Simulation summary

| Crystal | Symmetry | Case | Functional | Remark | Result |
|---|---|---|---|---|---|
| amorphous In-Ga-Zn oxide (In:Ga:Zn = 10:1:1) | - | O atom (bonded to 4 In; 3.44 Å from the defect) at an O vacancy (charge 0; the missing O was bonded to 2 In and 1 Ga; nearest metals In at 1.7 Å, Ga at 1.8 Å, In at 2.6 Å, Zn at 3.7 Å and Ga at 3.8 Å) | r2SCAN | not checked against measurements; a learned potential made the glass; with the core hole its sign may differ | initial-state O 1s core-level shift (CLS) from the mean O binding energy in the defect-free film 0.70 eV; initial-state ΔBE(O 1s) vs. the same atom without the defect 0.06 eV |
| reaction RhO(Cp)* → Rh(Cp)* + O* on Rh(100) | - | - | r²SCAN+rVV10//rev-vdW-DF2 | the same calculation in rev-vdW-DF2 missed its lab check; a bond is so stretched that an adsorbate may be little more than its pieces; the barrier may be far too high, as the path may not begin at the reactant's lowest pose | activation energy from the adsorbed reactant 0.67 eV |
| zinc-blende SiGe | F-43m | Ag on Si's site, an ordered alloy, net spin 2 μB at charge +1 and 1 μB at charge 0 | r2SCAN | the spin is unsure; such barriers missed their lab check, and real ones can be far lower | classical barrier for hole capture at charge state 0 (configuration-coordinate diagram) 0.00 eV; hole capture barrier from Marcus theory (initial charge state 0) 0.00 eV |
| hydroxylated monoclinic HfO$_2$ (-111) facet with 2.3 terminal OH and 2.3 μ-OH groups per nm² | - | Co atom (in C2CoNO3; bonded to N and 2 C, and to O of the surface) of the adsorbed product of the step Co(CO)3(NO) → Co(CO)2(NO)* + CO, coverage 0.76 per nm² | r²SCAN+rVV10 | the product may have lower forms | bond length d(Co-N) 1.64 Å; min. Co-C bond distance 1.77 Å; d$_{max}$(Co–C) 1.78 Å; d(Co–O_surf) 1.99 Å; vertical distance above the highest heavy atom of the adsorbate-free surface 0.8 Å |
| bixbyite In$_2$O$_3$ | - | Zn-F pair (ZnIn–FO), charge +1, spin 1/2, on the In site with 6 O at a mean 2.19 Å, about C1 symmetry, nucleus: In with 6 O at 2.12 to 2.26 Å, 3.86 Å from the atom with the most spin | r²SCAN on HSE06 geometries | - | ¹¹⁵In nuclear quadrupole coupling constant 145 MHz; local spin population from Voronoi analysis -0.003 electrons |
| an extra B atom in amorphous Ta36Si14N50 | - | in one cell, at the highest saddle of the easiest endless path, with nearby atoms N 1.87, Si 1.96, Ta 2.07, Ta 2.11, Ta 2.19 Å away, without zero-point energy | PBEsol on rescaled r²SCAN geometries | not checked against measurements; for H in metallic glasses such barriers are mostly above the measured ones; a learned potential made the glass | Q$_{perm}$ per atom, from α-rhombohedral B 1.86 eV; activation energy of the diffusion coefficient 1.97 eV |
| a-SiO$_2$ slab carrying 1.4 free OH per nm² of surface | - | etch step (*O)2SiF2 + HF(g) + H2O(g) → (*O)SiF3 + *OH + H2O(g) (HF breaking the Si-O back bond, with H2O as the proton's relay; once the site has reacted with 1 HF), at the Si that starts bonded to F at 1.58, F at 1.58, O at 1.59 and O at 1.61 Å, whose 1.61 Å bond breaks, 1.45 nm² cell | HSE06-D3(BJ)//r²SCAN+rVV10 | one patch of a glass that a learned potential made; one site of one small amorphous model; the surface is metastable, as it has a lower form | calculated electronic band gap of the thin slab prior to the step, with surface states included 7.12 eV; vacuum-aligned HOMO level of the starting slab -9.14 eV; pre-reaction lowest unoccupied energy level of the slab with respect to vacuum -2.01 eV |
| Si$_3$H$_8$* → SiH$_3$SiHSiH$_3$* + H* elementary reaction on Si-terminated PtSi ((011) facet, axes b < a < c) with an Si precoverage of 15.8 per nm² | - | 1.58 nm² cell | RPBE//rev-vdW-DF2 | the surface itself rearranges; the search may have missed a lower arrangement of the layer; the reactant is unbound in this method, so this means little | activation energy from the adsorbed reactant 0.69 eV |
| beta-Si3N4 | P63/m | Hg on Si's site, charge -1, spin 1/2, about Cs symmetry, nucleus: Si with 4 N at 1.68 to 1.74 Å, 1.68 Å from the atom with the most spin | HSE06 | the isotropic part lacks core polarization | ²⁹Si isotropic hyperfine coupling constant 18.2 MHz; ²⁹Si dipolar hyperfine coupling T (A∥ = a$_{iso}$ + 2T) -1.69 MHz |
| Ti in place of W at the coincidence heterointerface of tetragonal WSi$_2$(110) and Si-terminated zinc-blende (3C) SiC(111) | - | one solute atom per 0.71 nm², matched at 4:9 surface cells, rotated by 0.2°, SiC strained by -1.7% and -2.5% | r2SCAN | this method missed its lab check; an idealized interface, with no sites tried inside the SiC; includes a transfer of charge that parted faces wouldn't have | solute-induced change in the work of separation per solute atom in the Rice-Wang model, solute on the SiC side after fracture (negative = embrittling) 1.48 eV; change in interfacial work of separation ΔW$_{sep}$ per area, solute on the SiC side after fracture 0.33 J/m² |
| ordered Ga$_{0.125}$Al$_{0.875}$N | Cm, monoclinic | K substitutional on Al (KAl), an ordered alloy, on the 2a site with 4 N neighbours at a mean 1.90 Å | r²SCAN with HSE06 band edges + a polaron self-interaction correction | a lower state may be missing; the host's gap may be too narrow | ε(-/2-) − E$_v$ 2.61 eV; E$_c$ − ε(-/2-) 2.62 eV |
| amorphous indium gallium zinc oxide with an atomic ratio of In:Ga:Zn = 2:1:2 | - | O atom (bonded to 2 In and 1 Ga; 2.91 Å from the defect) at interstitial H (charge -1; as a hydroxyl; nearest metals In at 2.6 Å, In at 2.7 Å, Ga at 2.7 Å, In at 2.8 Å and In at 3.0 Å) | LAK on r²SCAN geometries | such values missed their lab check; a learned potential made the glass; it may ionize in a larger cell; metals trap two of the electrons, and in HSE06 such forms are almost never as stable as charge +1; includes a lasting rearrangement of the glass | ¹⁷O C_Q 4.35 MHz |
| the reaction Ru(acac)3* → Ru(acac)2* + acac* on Ru(0001) precovered with 12.6 Si per nm² | - | 1.59 nm² cell, acac: acetylacetonate | harmonic transition-state theory on optB88-vdW//rev-vdW-DF2 | the same calculation in rev-vdW-DF2 missed its lab check on clean surfaces' barriers; the surface itself rearranges; an adsorbed state may be short-lived; the layer has a lower arrangement that the search missed; the search may have missed a lower arrangement of the layer; the path may rise further; only an estimate, as no saddle converged; may be too fast, as any rise to the separated fragments isn't counted | log10 k$_f$(200 °C) in s⁻¹ 6.5; log10 k$_f$(300 °C) in s⁻¹ 7.4; log10 k$_f$(400 °C) in s⁻¹ 8.1 |
| SiH$_4$* dissociation into SiH$_3$* + H* on the Mo(110) surface at an acac coverage of 1.7 nm⁻² | - | 1.75 nm² cell, acac: acetylacetonate | RPBE//rev-vdW-DF2 | the layer rearranges into a higher form than its reference, and a lower one may exist; an adsorbed state may be short-lived; it may split as it lands; the search may have missed a lower arrangement of the layer; no saddle, as the path falls straight to the products; the top lies below the separated reactants or products | energy of the highest point on the proposed path relative to the adsorbed reactant -0.04 eV |
| a-HfF$_4$ | - | ligand transfer F* + Al(C2H5)3 → C2H5* + AlF(C2H5)2, which hands C2H5 to a top Hf atom (originally bonded to 6 F), 1.39 nm² cell | r²SCAN+rVV10 | this method missed its lab check on barriers; a higher saddle may lie on the way; a lower path may exist; a more strongly bound state lies off this path; one site of one small amorphous model | effective activation energy E$_a$,eff (largest uphill climb from any state to a later one, desorption included) 2.04 eV |
| 4L GaS (stacking sequence AbbA CaaC BccB CbbC, from the bottom) | - | sites lettered from the bottom, anions in capitals | r²SCAN+rVV10 | not checked against measurements | interlayer binding energy E$_b$ per interface 15.58 meV/Å^2; electrostatic potential difference (vacuum above minus vacuum below) 20.8 mV; out-of-plane 2D polarization (positive upward) 0.184 pC/m |